Simulation summary

1. Mg2Hf3N4 (R-3m), (0001) surface: r2SCAN work function 4.37 eV